## monoclinic hafnium oxide, Ca–Nb complex (Ca_Hf–Nb_Hf), charge 0, spin 1/2, about C1 symmetry, nucleus: O with 2 Hf at 2.09 to 2.21 Å and 1 Ca at 2.27 Å, with the most spin
DFT-HSE06 results
remark: this charge is never the stable one
net p-electron spin within the atom's projector augmented-wave sphere: 0.667 electrons

## alpha-Al2O3 [R-3c], Na on Al's site, charge -1, spin 1/2, about C1 symmetry, nucleus: O with 3 Al at 1.87 to 1.96 Å and 1 Na at 2.10 Å, with the most spin
DFT-HSE06 results
net p-electron spin within the atom's projector augmented-wave sphere: 0.545 electrons

## wurtzite aluminum nitride, Ru dopant on an Al site (Ru_Al), charge +2, spin 1/2, about Cs symmetry, nucleus: N with 1 Ru at 1.86 Å and 3 Al at 1.96 to 2.01 Å, 1.86 Å from the atom with the most spin
DFT-HSE06 results
net p-electron spin within the atom's projector augmented-wave sphere: 0.057 electrons

## hafnon (hafnium silicate), Al–H complex (Al_Si–Hᵢ), charge +1, spin 1/2, about C1 symmetry, nucleus: O with 1 Si at 1.64 Å and 2 Hf at 2.17 to 2.31 Å, 2.77 Å from the atom with the most spin
DFT-HSE06 results
net p-electron spin within the atom's projector augmented-wave sphere: 0.021 electrons

## HZO [Pc, #7], Al–N complex (Al_Zr–N_O), polar orthorhombic phase, Hf and Zr in alternate (001) planes, charge +1, spin 1/2, on the O site with 1 Hf and 2 Zr at a mean 2.11 Å, about C1 symmetry, nucleus: O with 1 Al at 1.92 Å and 2 Hf at 2.06 to 2.13 Å, 2.68 Å from the atom with the most spin
DFT-HSE06 results
net p-electron spin within the atom's projector augmented-wave sphere: 0.013 electrons